Computed values

compound, case, theory, remark, result
"amorphous Si3N4 with 4.3 NH2 and 4.3 NH per nm², carrying the product of N-H* + MoCp2H2 → N-MoH2(C5H5)* + CpH", "reaction MoH2(C5H5)* + H2 → MoH3(C5H5)* + H* (with that H on an atom that held the fragment), surface cell area 1.16 nm², p = 10 Pa", transition-state theory on HSE06-D3(BJ)//r2SCAN+rVV10, "not checked against measurements; includes a rearrangement of the surface; its edge-sharing tetrahedra may be unusually reactive; one patch of a glass that a learned potential made; the product can fall back, so it assumes a further step that takes 1 s; the slab has a lower form", "log₁₀ of the net reaction rate per surface site (s⁻¹) at 150 °C, side reactions ignored -10.7; log₁₀ of the net reaction rate per surface site (s⁻¹) at 250 °C, side reactions ignored -10.7; log₁₀ of the net reaction rate per surface site (s⁻¹) at 350 °C, side reactions ignored -10.7; log₁₀ of the net reaction rate per surface site (s⁻¹) at 450 °C, side reactions ignored -10.7"
clean Ru(0001), "reaction HfCl4 → HfCl3* + Cl* at a full inhibitor layer of octylphosphonic acid (bound by OctPO3H2 → PC8H18O3* + ½ H2; 5.7 per nm²), surface cell area 1.57 nm², p = 10 Pa", transition-state theory on rev-vdW-DF2//r2SCAN+rVV10, "not checked against measurements; from a constrained structure, not a true saddle; includes a rearrangement of the surface; with estimated vibrations", "activation energy of the reaction from the adsorbed state, from the local Arrhenius slope at 250 °C 3.67 eV; log10(k/s⁻¹) from the adsorbed state at 250 °C -23.4; log10 of the reactive sticking coefficient at 250 °C -37.8"